Formula	Symmetry	Case	Theory	Remark	Result
Co2TiZrP2	P-4m2, No. 115	-	DFT-PBEsol	doubtful	m_e* 1.90 m₀
Sc2Se2Te	-	freestanding sheet	DFT-PBEsol	-	mean nearest-neighbour distance 2.720 Å; z_max − z_min of the atomic positions 6.418 Å; unit cell dimension a 3.883 Å; average of the 6 shortest interatomic distances from the Sc site 2.761 Å
TiSi4C5	R3m, No. 160	-2% (0001) biaxial strain	GFN1-xTB (tight binding)	-	calculated minimum direct band gap 0.788 eV
WMo	Pm-3m, No. 221	at the lattice parameters of NbW	DFT-PBE	doubtful	⟨v_F⟩ 5.330 10⁵ m/s